Relaxed structures from a DFT study of Cu at the coincidence interface of Mo(110) with N-terminated WC-type TaN(0001)

They can include metastable forms and reference structures, such as a clean host or a free molecule. Learned potentials proposed many of the starting structures, and made any amorphous part.

A periodic cell (CuMo88N56Ta42), relaxed in r2SCAN with the first 43 atoms held:
187
Lattice="0 7.7175 0 -13.6428 0 0 0.6107 1.8029 22.695" pbc="T T T"
Ta -2.503 2.002 19.205
Ta -5.38 2.527 19.199
Ta -0.578 4.255 19.222
Ta -3.467 4.739 19.202
Ta -6.343 5.292 19.223
Ta -1.54 6.986 19.209
Ta -4.421 7.488 19.194
Ta -7.311 8.058 19.226
Ta 0.396 9.234 19.241
Ta -8.296 3.112 19.259
Ta -11.268 3.704 19.316
Ta -9.288 5.874 19.284
Ta -12.262 6.477 19.276
Ta -10.272 8.638 19.3
N -6.949 1.996 20.497
N -7.91 4.771 20.52
N -5.987 6.945 20.514
N -8.869 7.511 20.513
N -9.873 2.564 20.58
N -13.005 3.226 20.629
N -2.207 3.646 20.614
N -5.044 4.138 20.58
N -0.305 5.943 20.621
N -3.147 6.373 20.606
N -12.034 8.201 20.637
N -1.248 8.647 20.626
N -4.09 9.1 20.596
N -10.993 5.407 20.696
Mo -2.553 1.939 22.058
Mo -5.4 2.187 22.071
Mo -0.736 4.326 22.074
Mo -3.5 4.634 22.053
Mo -12.505 6.724 22.143
Mo -1.613 6.983 22.061
Mo -4.436 7.294 22.051
Mo 0.211 9.377 22.099
Mo -10.798 1.793 22.237
Mo -8.129 2.03 22.219
Mo -9.119 4.539 22.16
Mo -6.352 4.677 22.176
Mo -9.86 7.12 22.222
Mo -7.203 7.239 22.205
Mo -11.783 4.179 22.285
Mo -2.38 1.423 1.631
Mo -7.857 1.494 1.624
Mo -5.091 1.496 1.617
Mo -3.276 4.027 1.612
Mo -6.01 4.072 1.609
Mo -1.462 6.522 1.647
Mo -6.919 6.645 1.626
Mo -4.188 6.623 1.609
Mo -11.496 3.942 1.75
Mo -0.559 3.923 1.681
Mo -8.78 4.039 1.661
Mo -12.418 6.483 1.737
Mo -9.678 6.589 1.737
Mo -13.325 1.332 1.76
Mo -10.59 1.405 1.764
Mo -9.652 2.725 3.938
Mo -6.926 2.778 3.878
Mo -4.215 2.788 3.871
Mo -1.51 2.767 3.929
Mo -13.32 5.301 3.946
Mo -10.564 5.289 3.95
Mo -7.829 5.332 3.903
Mo -2.398 5.333 3.893
Mo -5.113 5.363 3.868
Mo -8.73 7.88 3.936
Mo -6.024 7.939 3.867
Mo -3.301 7.919 3.878
Mo -0.59 7.886 3.937
Mo -12.411 2.721 3.968
Mo -11.484 7.86 3.968
Mo -7.837 1.449 6.11
Mo -5.119 1.491 6.095
Mo -2.403 1.512 6.128
Mo -8.741 4.01 6.14
Mo -6.035 4.043 6.11
Mo -3.335 4.114 6.148
Mo -9.653 6.584 6.146
Mo -6.894 6.583 6.138
Mo -1.495 6.649 6.146
Mo -4.201 6.672 6.07
Mo -10.58 1.441 6.151
Mo -13.323 1.478 6.169
Mo -11.493 4.02 6.161
Mo -0.586 4.059 6.159
Mo -12.411 6.603 6.166
Mo -9.659 2.664 8.343
Mo -4.221 2.871 8.318
Cu -5.027 5.453 8.299
Mo -8.764 7.808 8.328
Mo -6.052 7.927 8.322
Mo -12.373 2.72 8.408
Mo -6.935 2.705 8.352
Mo -1.493 2.85 8.397
Mo -10.574 5.238 8.36
Mo -13.29 5.336 8.409
Mo -7.831 5.265 8.398
Mo -2.374 5.445 8.376
Mo -11.461 7.828 8.388
Mo -3.325 8.017 8.351
Mo -0.561 7.959 8.413
Mo -10.266 1.024 10.638
Mo -13.16 1.432 10.631
Mo -2.408 1.772 10.6
Mo -5.342 2.432 10.643
Mo -11.226 3.747 10.635
Mo -0.487 4.108 10.621
Mo -3.439 4.491 10.573
Mo -6.355 5.298 10.611
Mo -9.3 5.986 10.635
Mo -12.209 6.454 10.635
Mo -1.459 6.802 10.604
Mo -4.384 7.335 10.619
Mo -7.337 8.126 10.644
Mo -8.314 3.2 10.655
N -4.092 1.345 12.006
N -2.137 3.571 12.015
N -5.095 4.135 12.027
N -8.011 4.823 12.048
N -3.108 6.314 12.02
N -6.088 6.951 12.03
N -1.147 8.551 12.049
N -7.063 2.026 12.061
N -9.952 2.623 12.069
N -12.847 3.103 12.061
N -10.915 5.364 12.064
N -0.181 5.822 12.053
N -8.997 7.582 12.063
N -11.879 8.1 12.063
Ta -2.478 1.95 13.436
Ta -5.41 2.521 13.448
Ta -3.456 4.703 13.428
Ta -6.381 5.297 13.447
Ta -1.501 6.921 13.444
Ta -4.432 7.462 13.437
Ta -13.194 1.445 13.466
Ta -8.334 3.129 13.475
Ta -11.249 3.681 13.479
Ta -0.526 4.182 13.454
Ta -9.304 5.891 13.474
Ta -12.221 6.422 13.472
Ta -7.364 8.074 13.464
Ta -10.278 8.648 13.48
N -4.102 1.422 14.877
N -7.034 2.002 14.906
N -9.957 2.574 14.933
N -12.869 3.109 14.917
N -2.153 3.631 14.88
N -5.081 4.186 14.882
N -8.007 4.77 14.915
N -10.927 5.327 14.931
N -0.2 5.853 14.903
N -3.127 6.381 14.875
N -6.057 6.95 14.891
N -8.984 7.531 14.925
N -11.898 8.077 14.925
N -1.176 8.6 14.891
Ta -2.481 1.989 16.321
Ta -5.405 2.538 16.325
Ta -0.533 4.21 16.342
Ta -3.456 4.74 16.317
Ta -6.381 5.3 16.336
Ta -1.507 6.957 16.329
Ta -4.43 7.495 16.317
Ta -7.357 8.062 16.348
Ta 0.442 1.462 16.357
Ta -8.332 3.11 16.366
Ta -11.255 3.673 16.388
Ta -9.307 5.871 16.377
Ta -12.228 6.427 16.373
Ta -10.282 8.632 16.384
N -4.099 1.432 17.746
N -3.13 6.397 17.748
N -7.022 1.998 17.766
N -9.959 2.569 17.826
N -12.884 3.139 17.805
N -2.162 3.653 17.759
N -5.072 4.189 17.753
N -8.001 4.762 17.787
N -10.939 5.332 17.837
N -0.216 5.885 17.785
N -6.043 6.948 17.754
N -8.982 7.521 17.802
N -11.913 8.098 17.817
N -1.19 8.628 17.77

A periodic cell (CuMo88N56Ta42), relaxed in r2SCAN with the first 43 atoms held:
187
Lattice="0 7.7175 0 -13.6428 0 0 0.6107 1.8029 22.695" pbc="T T T"
Ta -2.503 2.002 19.205
Ta -5.38 2.527 19.199
Ta -0.578 4.255 19.222
Ta -3.467 4.739 19.202
Ta -6.343 5.292 19.223
Ta -1.54 6.986 19.209
Ta -4.421 7.488 19.194
Ta -7.311 8.058 19.226
Ta 0.396 9.234 19.241
Ta -8.296 3.112 19.259
Ta -11.268 3.704 19.316
Ta -9.288 5.874 19.284
Ta -12.262 6.477 19.276
Ta -10.272 8.638 19.3
N -6.949 1.996 20.497
N -7.91 4.771 20.52
N -5.987 6.945 20.514
N -8.869 7.511 20.513
N -9.873 2.564 20.58
N -13.005 3.226 20.629
N -2.207 3.646 20.614
N -5.044 4.138 20.58
N -0.305 5.943 20.621
N -3.147 6.373 20.606
N -12.034 8.201 20.637
N -1.248 8.647 20.626
N -4.09 9.1 20.596
N -10.993 5.407 20.696
Mo -2.553 1.939 22.058
Mo -5.4 2.187 22.071
Mo -0.736 4.326 22.074
Mo -3.5 4.634 22.053
Mo -12.505 6.724 22.143
Mo -1.613 6.983 22.061
Mo -4.436 7.294 22.051
Mo 0.211 9.377 22.099
Mo -10.798 1.793 22.237
Mo -8.129 2.03 22.219
Mo -9.119 4.539 22.16
Mo -6.352 4.677 22.176
Mo -9.86 7.12 22.222
Mo -7.203 7.239 22.205
Mo -11.783 4.179 22.285
Mo -2.373 1.399 1.63
Mo -7.85 1.48 1.625
Mo -5.088 1.479 1.614
Mo -3.269 4.006 1.612
Mo -6.006 4.054 1.608
Mo -1.455 6.503 1.641
Mo -6.914 6.629 1.628
Mo -4.181 6.604 1.605
Mo -11.491 3.924 1.749
Mo -0.553 3.902 1.681
Mo -8.777 4.024 1.658
Mo -12.41 6.463 1.734
Mo -9.675 6.575 1.738
Mo -13.318 1.309 1.761
Mo -10.584 1.389 1.761
Mo -9.647 2.685 3.939
Mo -6.921 2.738 3.882
Mo -4.201 2.744 3.867
Mo -1.488 2.72 3.912
Mo -13.312 5.267 3.945
Mo -7.826 5.288 3.898
Mo -5.103 5.318 3.868
Mo -2.389 5.295 3.891
Mo -8.733 7.844 3.927
Mo -0.576 7.848 3.927
Mo -6.017 7.892 3.867
Mo -3.292 7.872 3.881
Mo -12.399 2.686 3.966
Mo -10.558 5.255 3.951
Mo -11.478 7.825 3.97
Mo -7.82 1.397 6.126
Mo -5.109 1.424 6.084
Mo -2.384 1.442 6.112
Mo -8.734 3.963 6.138
Mo -6.014 3.985 6.09
Mo -3.283 4.016 6.111
Mo -0.571 4.005 6.15
Mo -9.651 6.533 6.144
Mo -6.908 6.545 6.104
Mo -4.201 6.576 6.096
Mo -13.311 1.425 6.171
Mo -10.568 1.392 6.155
Mo -11.486 3.978 6.167
Mo -12.397 6.559 6.173
Mo -1.48 6.588 6.15
Mo -4.189 2.766 8.309
Mo -7.847 5.178 8.339
Mo -5.082 5.281 8.347
Mo -8.748 7.737 8.332
Mo -6.023 7.789 8.344
Mo -3.287 7.948 8.336
Mo -9.654 2.597 8.351
Mo -6.946 2.617 8.367
Mo -12.351 2.667 8.413
Mo -1.458 2.794 8.387
Mo -10.545 5.178 8.384
Mo -13.287 5.294 8.42
Mo -2.359 5.374 8.372
Mo -11.45 7.777 8.402
Mo -0.551 7.9 8.428
Cu -3.553 4.501 10.472
Mo -10.269 1.028 10.642
Mo -13.177 1.418 10.639
Mo -2.44 1.764 10.593
Mo -5.391 2.517 10.633
Mo -11.266 3.747 10.642
Mo -0.507 4.097 10.612
Mo -6.355 5.373 10.633
Mo -9.314 6.007 10.645
Mo -12.214 6.445 10.645
Mo -1.501 6.789 10.609
Mo -8.355 3.244 10.651
Mo -4.347 7.378 10.661
Mo -7.34 8.179 10.654
N -4.122 1.419 12.008
N -1.154 8.581 12.048
N -7.086 2.065 12.069
N -9.968 2.634 12.067
N -12.861 3.107 12.062
N -2.11 3.591 12.068
N -5.17 4.179 12.069
N -8.051 4.842 12.072
N -10.929 5.375 12.067
N -0.195 5.839 12.055
N -3.11 6.454 12.115
N -6.097 7 12.058
N -9.003 7.605 12.071
N -11.888 8.104 12.066
Ta -2.479 2 13.429
Ta -5.428 2.566 13.448
Ta -3.462 4.746 13.375
Ta -13.199 1.457 13.47
Ta -8.355 3.152 13.48
Ta -11.263 3.692 13.483
Ta -0.541 4.196 13.45
Ta -6.4 5.327 13.457
Ta -9.321 5.91 13.483
Ta -12.234 6.435 13.477
Ta -1.51 6.958 13.455
Ta -4.438 7.515 13.451
Ta -7.376 8.105 13.472
Ta -10.29 8.662 13.485
N -4.112 1.455 14.888
N -7.045 2.025 14.913
N -9.968 2.587 14.938
N -12.877 3.122 14.921
N -2.165 3.659 14.874
N -5.088 4.214 14.881
N -8.02 4.788 14.925
N -10.937 5.339 14.936
N -0.207 5.87 14.912
N -3.133 6.407 14.881
N -6.067 6.977 14.905
N -8.994 7.548 14.932
N -11.904 8.088 14.93
N -1.182 8.624 14.898
Ta -2.488 2.007 16.319
Ta -5.41 2.556 16.324
Ta -0.539 4.224 16.34
Ta -3.462 4.758 16.305
Ta -6.386 5.316 16.338
Ta -1.512 6.972 16.331
Ta -4.435 7.513 16.32
Ta 0.435 1.473 16.359
Ta -8.339 3.123 16.369
Ta -11.262 3.683 16.391
Ta -9.314 5.882 16.381
Ta -12.235 6.437 16.376
Ta -7.363 8.077 16.352
Ta -10.289 8.643 16.387
N -4.102 1.441 17.749
N -3.133 6.403 17.749
N -7.025 2.006 17.769
N -9.963 2.576 17.829
N -12.888 3.145 17.807
N -2.167 3.662 17.759
N -5.073 4.199 17.753
N -8.005 4.77 17.79
N -10.943 5.337 17.84
N -0.219 5.891 17.789
N -6.047 6.956 17.758
N -8.986 7.528 17.805
N -11.916 8.103 17.82
N -1.193 8.636 17.772

A periodic cell (CuMo88N56Ta42), relaxed in r2SCAN with the first 43 atoms held:
187
Lattice="0 7.7175 0 -13.6428 0 0 0.6107 1.8029 22.695" pbc="T T T"
Ta -2.503 2.002 19.205
Ta -5.38 2.527 19.199
Ta -0.578 4.255 19.222
Ta -3.467 4.739 19.202
Ta -6.343 5.292 19.223
Ta -1.54 6.986 19.209
Ta -4.421 7.488 19.194
Ta -7.311 8.058 19.226
Ta 0.396 9.234 19.241
Ta -8.296 3.112 19.259
Ta -11.268 3.704 19.316
Ta -9.288 5.874 19.284
Ta -12.262 6.477 19.276
Ta -10.272 8.638 19.3
N -6.949 1.996 20.497
N -7.91 4.771 20.52
N -5.987 6.945 20.514
N -8.869 7.511 20.513
N -9.873 2.564 20.58
N -13.005 3.226 20.629
N -2.207 3.646 20.614
N -5.044 4.138 20.58
N -0.305 5.943 20.621
N -3.147 6.373 20.606
N -12.034 8.201 20.637
N -1.248 8.647 20.626
N -4.09 9.1 20.596
N -10.993 5.407 20.696
Mo -2.553 1.939 22.058
Mo -5.4 2.187 22.071
Mo -0.736 4.326 22.074
Mo -3.5 4.634 22.053
Mo -12.505 6.724 22.143
Mo -1.613 6.983 22.061
Mo -4.436 7.294 22.051
Mo 0.211 9.377 22.099
Mo -10.798 1.793 22.237
Mo -8.129 2.03 22.219
Mo -9.119 4.539 22.16
Mo -6.352 4.677 22.176
Mo -9.86 7.12 22.222
Mo -7.203 7.239 22.205
Mo -11.783 4.179 22.285
Mo -2.383 1.432 1.638
Mo -7.858 1.506 1.624
Mo -5.098 1.51 1.615
Mo -3.281 4.042 1.614
Mo -6.011 4.083 1.609
Mo -1.467 6.539 1.643
Mo -4.19 6.639 1.605
Mo -6.922 6.657 1.627
Mo -0.565 3.938 1.683
Mo -11.5 3.953 1.749
Mo -8.788 4.049 1.656
Mo -12.424 6.496 1.741
Mo -9.68 6.604 1.738
Mo -13.327 1.344 1.761
Mo -10.594 1.42 1.763
Mo -9.647 2.746 3.944
Mo -6.937 2.809 3.878
Mo -4.216 2.814 3.863
Mo -1.506 2.783 3.921
Mo -13.326 5.325 3.946
Mo -10.571 5.318 3.949
Mo -7.834 5.355 3.891
Mo -5.123 5.392 3.874
Mo -2.417 5.37 3.908
Mo -8.742 7.914 3.93
Mo -3.308 7.942 3.883
Mo -0.596 7.91 3.94
Mo -6.028 7.965 3.867
Mo -12.414 2.746 3.97
Mo -11.49 7.884 3.968
Mo -2.41 1.549 6.128
Mo -5.117 1.562 6.072
Mo -8.752 4.058 6.125
Mo -6.034 4.094 6.089
Mo -3.313 4.124 6.116
Mo -9.66 6.62 6.143
Mo -6.943 6.65 6.119
Mo -4.248 6.721 6.135
Mo -1.502 6.676 6.148
Mo -13.331 1.505 6.169
Mo -10.579 1.479 6.153
Mo -7.808 1.474 6.15
Mo -11.503 4.054 6.155
Mo -0.6 4.097 6.166
Mo -12.417 6.635 6.166
Mo -9.675 2.712 8.335
Mo -4.243 2.92 8.325
Mo -5.138 5.473 8.303
Cu -5.968 8.064 8.305
Mo -12.38 2.75 8.402
Mo -6.98 2.827 8.352
Mo -1.487 2.888 8.409
Mo -10.571 5.287 8.356
Mo -7.853 5.33 8.352
Mo -13.297 5.364 8.414
Mo -2.419 5.493 8.386
Mo -11.484 7.866 8.376
Mo -8.758 7.883 8.381
Mo -0.573 7.985 8.409
Mo -3.299 8.077 8.356
Mo -10.253 1.01 10.635
Mo -13.166 1.435 10.632
Mo -2.423 1.78 10.596
Mo -5.337 2.388 10.623
Mo -11.222 3.744 10.638
Mo -0.475 4.127 10.625
Mo -3.367 4.488 10.605
Mo -6.299 5.213 10.649
Mo -12.188 6.457 10.632
Mo -1.446 6.801 10.614
Mo -4.408 7.206 10.575
Mo -7.331 8.06 10.619
Mo -8.312 3.165 10.652
Mo -9.274 5.95 10.653
N -4.081 1.329 12.013
N -7.058 1.989 12.039
N -2.11 3.556 12.044
N -5.067 4.093 12.009
N -3.102 6.298 12.008
N -6.069 6.892 12.041
N -1.146 8.541 12.046
N -9.954 2.604 12.067
N -12.839 3.102 12.062
N -8.028 4.778 12.071
N -10.91 5.356 12.069
N -0.168 5.821 12.057
N -8.974 7.57 12.053
N -11.873 8.092 12.062
Ta -2.47 1.936 13.438
Ta -5.402 2.491 13.441
Ta -3.447 4.686 13.435
Ta -1.494 6.912 13.446
Ta -4.425 7.444 13.427
Ta -13.187 1.436 13.465
Ta -8.33 3.106 13.473
Ta -11.243 3.669 13.481
Ta -0.517 4.175 13.459
Ta -6.38 5.271 13.457
Ta -9.299 5.874 13.48
Ta -12.213 6.415 13.474
Ta -7.35 8.048 13.455
Ta -10.27 8.633 13.477
N -4.098 1.407 14.874
N -7.027 1.983 14.901
N -9.951 2.561 14.932
N -12.863 3.101 14.919
N -2.146 3.62 14.884
N -5.074 4.168 14.881
N -8.004 4.752 14.918
N -10.923 5.317 14.933
N -0.195 5.847 14.906
N -3.122 6.371 14.875
N -6.052 6.934 14.889
N -8.976 7.519 14.924
N -11.892 8.069 14.925
N -1.17 8.59 14.893
Ta -2.478 1.981 16.322
Ta -5.402 2.527 16.322
Ta -0.529 4.204 16.344
Ta -3.452 4.731 16.318
Ta -6.377 5.289 16.338
Ta -1.503 6.951 16.33
Ta -4.426 7.485 16.315
Ta -7.353 8.052 16.346
Ta -13.197 1.455 16.357
Ta -8.329 3.099 16.365
Ta -11.251 3.666 16.389
Ta -9.303 5.863 16.378
Ta -12.224 6.421 16.374
Ta -10.278 8.624 16.383
N -4.097 1.427 17.745
N -3.129 6.393 17.749
N -7.02 1.992 17.765
N -9.957 2.565 17.825
N -12.882 3.136 17.805
N -2.161 3.649 17.759
N -5.07 4.184 17.753
N -7.999 4.757 17.787
N -10.937 5.328 17.837
N -0.214 5.882 17.786
N -6.041 6.942 17.754
N -8.98 7.516 17.801
N -11.911 8.094 17.817
N -1.188 8.624 17.77

A periodic cell (CuMo88N56Ta42), relaxed in r2SCAN with the first 43 atoms held:
187
Lattice="0 7.7175 0 -13.6428 0 0 0.6107 1.8029 22.695" pbc="T T T"
Ta -2.503 2.002 19.205
Ta -5.38 2.527 19.199
Ta -0.578 4.255 19.222
Ta -3.467 4.739 19.202
Ta -6.343 5.292 19.223
Ta -1.54 6.986 19.209
Ta -4.421 7.488 19.194
Ta -7.311 8.058 19.226
Ta 0.396 9.234 19.241
Ta -8.296 3.112 19.259
Ta -11.268 3.704 19.316
Ta -9.288 5.874 19.284
Ta -12.262 6.477 19.276
Ta -10.272 8.638 19.3
N -6.949 1.996 20.497
N -7.91 4.771 20.52
N -5.987 6.945 20.514
N -8.869 7.511 20.513
N -9.873 2.564 20.58
N -13.005 3.226 20.629
N -2.207 3.646 20.614
N -5.044 4.138 20.58
N -0.305 5.943 20.621
N -3.147 6.373 20.606
N -12.034 8.201 20.637
N -1.248 8.647 20.626
N -4.09 9.1 20.596
N -10.993 5.407 20.696
Mo -2.553 1.939 22.058
Mo -5.4 2.187 22.071
Mo -0.736 4.326 22.074
Mo -3.5 4.634 22.053
Mo -12.505 6.724 22.143
Mo -1.613 6.983 22.061
Mo -4.436 7.294 22.051
Mo 0.211 9.377 22.099
Mo -10.798 1.793 22.237
Mo -8.129 2.03 22.219
Mo -9.119 4.539 22.16
Mo -6.352 4.677 22.176
Mo -9.86 7.12 22.222
Mo -7.203 7.239 22.205
Mo -11.783 4.179 22.285
Mo -2.376 1.407 1.633
Mo -7.855 1.486 1.623
Mo -5.093 1.488 1.611
Mo -3.275 4.016 1.61
Mo -6.01 4.062 1.605
Mo -1.46 6.512 1.642
Mo -6.919 6.637 1.626
Mo -4.186 6.614 1.603
Mo -11.497 3.932 1.747
Mo -0.559 3.913 1.679
Mo -8.783 4.03 1.657
Mo -12.419 6.474 1.735
Mo -9.68 6.582 1.736
Mo -13.32 1.32 1.758
Mo -10.591 1.399 1.762
Mo -9.652 2.702 3.933
Mo -1.498 2.735 3.91
Mo -6.934 2.757 3.878
Mo -4.211 2.761 3.859
Mo -13.318 5.281 3.945
Mo -10.569 5.27 3.947
Mo -7.836 5.305 3.892
Mo -5.113 5.337 3.864
Mo -2.396 5.314 3.89
Mo -8.746 7.861 3.923
Mo -6.025 7.912 3.867
Mo -3.303 7.893 3.875
Mo -0.588 7.866 3.93
Mo -12.411 2.704 3.967
Mo -11.488 7.841 3.97
Mo -10.579 1.421 6.147
Mo -7.835 1.41 6.126
Mo -5.121 1.447 6.081
Mo -2.393 1.473 6.113
Mo -8.757 3.989 6.144
Mo -6.032 4.005 6.075
Mo -3.295 4.042 6.101
Mo -9.661 6.551 6.142
Mo -6.931 6.57 6.095
Mo -4.209 6.603 6.094
Mo -1.493 6.621 6.14
Mo -13.323 1.456 6.172
Mo -11.489 4.002 6.164
Mo -0.584 4.037 6.162
Mo -12.414 6.591 6.166
Mo -4.201 2.804 8.286
Mo -7.863 5.197 8.342
Mo -5.12 5.307 8.297
Mo -8.777 7.761 8.328
Mo -6.046 7.811 8.345
Mo -3.303 7.997 8.337
Mo -9.659 2.627 8.353
Mo -6.956 2.64 8.355
Mo -12.365 2.711 8.42
Mo -1.477 2.845 8.408
Mo -10.585 5.223 8.396
Mo -13.295 5.323 8.402
Mo -2.387 5.435 8.378
Mo -11.456 7.83 8.375
Mo -0.571 7.963 8.429
Cu -12.137 6.441 10.479
Mo -10.299 1.048 10.637
Mo -13.153 1.434 10.645
Mo -2.423 1.801 10.614
Mo -5.343 2.515 10.631
Mo -0.467 4.134 10.615
Mo -3.403 4.564 10.628
Mo -6.345 5.361 10.64
Mo -9.294 5.97 10.642
Mo -1.44 6.8 10.632
Mo -4.367 7.363 10.631
Mo -8.324 3.221 10.658
Mo -11.218 3.753 10.654
Mo -7.361 8.166 10.654
N -4.103 1.383 12.008
N -2.135 3.579 12.039
N -5.101 4.187 12.023
N -3.118 6.331 12.02
N -6.091 6.988 12.048
N -1.146 8.557 12.041
N -7.059 2.053 12.063
N -9.938 2.632 12.073
N -12.852 3.126 12.067
N -8.016 4.826 12.07
N -10.866 5.326 12.126
N -0.254 5.817 12.12
N -8.998 7.596 12.058
N -11.869 8.17 12.116
Ta -2.481 1.964 13.444
Ta -5.411 2.542 13.45
Ta -3.462 4.716 13.445
Ta -12.223 6.432 13.408
Ta -4.437 7.487 13.444
Ta -13.187 1.461 13.47
Ta -8.33 3.14 13.482
Ta -11.24 3.698 13.486
Ta -0.533 4.195 13.464
Ta -6.39 5.32 13.46
Ta -9.308 5.898 13.481
Ta -1.508 6.929 13.455
Ta -7.366 8.093 13.469
Ta -10.284 8.661 13.481
N -4.107 1.436 14.882
N -7.032 2.014 14.911
N -9.955 2.583 14.94
N -12.87 3.118 14.927
N -2.156 3.64 14.891
N -5.084 4.198 14.89
N -8.008 4.781 14.925
N -10.931 5.34 14.927
N -0.2 5.863 14.904
N -3.133 6.394 14.884
N -6.059 6.966 14.899
N -8.985 7.542 14.934
N -11.899 8.082 14.92
N -1.178 8.611 14.901
Ta -2.482 1.996 16.325
Ta -5.407 2.546 16.328
Ta -0.532 4.217 16.344
Ta -3.457 4.748 16.323
Ta -6.383 5.308 16.342
Ta -1.507 6.965 16.332
Ta -4.431 7.504 16.321
Ta 0.441 1.467 16.357
Ta -8.334 3.117 16.369
Ta -11.256 3.68 16.389
Ta -9.31 5.879 16.378
Ta -12.229 6.434 16.36
Ta -7.359 8.07 16.351
Ta -10.283 8.638 16.383
N -4.1 1.436 17.749
N -7.023 2.002 17.769
N -9.96 2.573 17.828
N -12.884 3.142 17.808
N -2.163 3.656 17.762
N -5.073 4.193 17.756
N -8.002 4.767 17.79
N -10.942 5.337 17.837
N -0.214 5.889 17.786
N -3.131 6.401 17.752
N -6.044 6.952 17.758
N -8.983 7.525 17.804
N -11.914 8.098 17.816
N -1.19 8.631 17.773
